compound & functional & remark & result \\
\hline
Fm-3m Au(110) on Fd-3m MgAl2O4(110) & r²SCAN+rVV10 & this method failed a lab check: work of separation & ideal work of separation (W_sep) 0.813 J m⁻² \\
cubic CeO2 (111) covered by tetragonal Bi2O2Se (101) & r²SCAN+rVV10 & - & ideal work of separation (W_sep) 0.442 J m⁻²; shortest distance across the interface 2.37 angstrom; interface dipole -0.155 eV \\
cubic Au (100) covered by cubic ZrN (100) & r²SCAN+rVV10 & - & ideal work of separation (W_sep) 2.23 J m⁻²; shortest distance across the interface 2.79 angstrom; ΔΦ (film relative to the substrate) -3.01 eV \\
R-3m B(10-11) on F-43m AlSb(111)B & r²SCAN+rVV10 & - & ideal work of separation (W_sep) 2.25 J m⁻²; shortest distance across the interface 2.06 angstrom; interface dipole 0.486 eV \\
Pbca ZnAs(001) on I-42d MgSiAs2(100) & r²SCAN+rVV10 & - & ideal work of separation (W_sep) 0.986 J m⁻²; shortest distance across the interface 2.33 angstrom; interface dipole 0.219 eV \\
cubic CuAu3 (100) covered by cubic ThGe (100), coincidence cell 2 & r²SCAN+rVV10 & - & ideal work of separation (W_sep) 2.47 J m⁻²; shortest distance across the interface 2.39 angstrom; ΔΦ (film relative to the substrate) -1.13 eV \\
tetragonal BAsO4 (100) covered by monoclinic La2SiO5 (010) & r²SCAN+rVV10 & - & ideal work of separation (W_sep) 0.711 J m⁻²; shortest distance across the interface 1.42 angstrom; interface dipole -1.15 eV \\
orthorhombic AuSn4 (010) covered by hexagonal PtSb (10-11) & r²SCAN+rVV10 & - & ideal work of separation (W_sep) 1.59 J m⁻²; shortest distance across the interface 2.66 angstrom; ΔΦ (film relative to the substrate) 0.636 eV \\
cubic PbTe (100) covered by monoclinic Ag2SiS3 (001) & r²SCAN+rVV10 & - & ideal work of separation (W_sep) 0.606 J m⁻²; shortest distance across the interface 2.81 angstrom; interface dipole 0.613 eV \\
rhombohedral NaYS2 (10-14) covered by tetragonal Ba4As2O (001) & r²SCAN+rVV10 & - & ideal work of separation (W_sep) 0.510 J m⁻²; shortest distance across the interface 3.02 angstrom; interface dipole -0.861 eV \\
I41/amd TiO2(112) on Cmce Bi2TeO6(010) & r²SCAN+rVV10 & - & ideal work of separation (W_sep) 1.42 J m⁻²; shortest distance across the interface 1.97 angstrom; interface dipole 0.288 eV \\
hexagonal Zr5Al3C (10-10) covered by hexagonal TaS2 (0001) & r²SCAN+rVV10 & - & ideal work of separation (W_sep) 2.13 J m⁻²; shortest distance across the interface 2.21 angstrom; ΔΦ (film relative to the substrate) 1.41 eV \\
trigonal Si3N4 (10-10) covered by monoclinic HfSe3 (101), coincidence cell 2 & r²SCAN+rVV10 & - & ideal work of separation (W_sep) 0.900 J m⁻²; shortest distance across the interface 1.93 angstrom; interface dipole 0.216 eV \\
orthorhombic BiCuS2 (001) covered by cubic Al (100) & r²SCAN+rVV10 & this method failed a lab check: work of separation & ideal work of separation (W_sep) 0.968 J m⁻² \\
InSe (0001) (P63/mmc) covered by hexagonal Li3P (0001) & r²SCAN+rVV10 & - & ideal work of separation (W_sep) 0.418 J m⁻²; shortest distance across the interface 2.63 angstrom; interface dipole -1.34 eV \\
rhombohedral GaF3 (10-14) covered by cubic KBr (100) & r²SCAN+rVV10 & - & ideal work of separation (W_sep) 0.466 J m⁻²; shortest distance across the interface 2.47 angstrom; interface dipole -3.36 eV \\
rhombohedral Bi (01-12) covered by tetragonal Hf2Ge (211) & r²SCAN+rVV10 & - & ideal work of separation (W_sep) 1.72 J m⁻²; shortest distance across the interface 2.75 angstrom; ΔΦ (film relative to the substrate) 0.207 eV \\
cubic La2Zr2O7 (110) covered by cubic GeTe (110) & r²SCAN+rVV10 & - & ideal work of separation (W_sep) 0.524 J m⁻²; shortest distance across the interface 1.83 angstrom; interface dipole 1.31 eV \\
rhombohedral GeSb2Te4 (0001) covered by trigonal NiTe2 (0001), coincidence cell 2 & r²SCAN+rVV10 & this method failed a lab check: work of separation & ideal work of separation (W_sep) 0.308 J m⁻² \\
TiO2 (101) (I41/amd) covered by orthorhombic MoP2 (010) & r²SCAN+rVV10 & this method failed a lab check: work of separation & ideal work of separation (W_sep) 0.471 J m⁻² \\
hexagonal CaIn2P2 (10-10) covered by cubic CdS (110) & r²SCAN+rVV10 & - & ideal work of separation (W_sep) 0.697 J m⁻²; shortest distance across the interface 2.51 angstrom; interface dipole 0.916 eV \\
tetragonal CrO2 (100) covered by tetragonal In (001) & r²SCAN+rVV10 & - & ideal work of separation (W_sep) 1.83 J m⁻²; shortest distance across the interface 2.11 angstrom; ΔΦ (film relative to the substrate) -2.44 eV \\
cubic PaAs (100) covered by hexagonal Mg (0001) & r²SCAN+rVV10 & - & ideal work of separation (W_sep) 1.22 J m⁻²; shortest distance across the interface 2.69 angstrom; ΔΦ (film relative to the substrate) 0.572 eV \\
cubic YPd3 (111) covered by tetragonal Ta2Si (211), coincidence cell 3 & r²SCAN+rVV10 & - & ideal work of separation (W_sep) 3.57 J m⁻²; shortest distance across the interface 2.30 angstrom; ΔΦ (film relative to the substrate) 0.279 eV \\
cubic Al (100) covered by hexagonal Pt2Si3 (10-10) & r²SCAN+rVV10 & - & ideal work of separation (W_sep) 1.86 J m⁻²; shortest distance across the interface 2.45 angstrom; ΔΦ (film relative to the substrate) 0.703 eV \\
tetragonal FeNi (001) covered by orthorhombic TiSi (110) & r²SCAN+rVV10 & - & ideal work of separation (W_sep) 4.24 J m⁻²; shortest distance across the interface 2.23 angstrom; ΔΦ (film relative to the substrate) -0.431 eV \\
cubic HfB12 (111) covered by hexagonal Ti2InN (0001) & r²SCAN+rVV10 & - & ideal work of separation (W_sep) 8.40 J m⁻²; shortest distance across the interface 2.36 angstrom; ΔΦ (film relative to the substrate) -1.26 eV \\
hexagonal Sr (10-11) covered by tetragonal Ta3B2 (111) & r²SCAN+rVV10 & - & ideal work of separation (W_sep) 2.02 J m⁻²; shortest distance across the interface 2.60 angstrom; ΔΦ (film relative to the substrate) 2.46 eV \\
monoclinic Lu2WO6 (100) covered by monoclinic GdTaO4 (001) & r²SCAN+rVV10 & - & ideal work of separation (W_sep) 1.71 J m⁻²; shortest distance across the interface 2.13 angstrom; interface dipole 0.516 eV \\
Pm-3m NbO(110) on Cmcm YGe(010) & r²SCAN+rVV10 & - & ideal work of separation (W_sep) 2.13 J m⁻²; shortest distance across the interface 2.18 angstrom; ΔΦ (film relative to the substrate) -0.0236 eV \\
Fm-3m Pt(110) on Pm-3n V3Sb(110) & r²SCAN+rVV10 & - & ideal work of separation (W_sep) 7.00 J m⁻²; shortest distance across the interface 2.37 angstrom; ΔΦ (film relative to the substrate) 1.59 eV \\
P-3m1 MgCl2(0001) on Fm-3m Na2Se(111) & r²SCAN+rVV10 & - & ideal work of separation (W_sep) 0.159 J m⁻²; shortest distance across the interface 2.98 angstrom; interface dipole -0.198 eV \\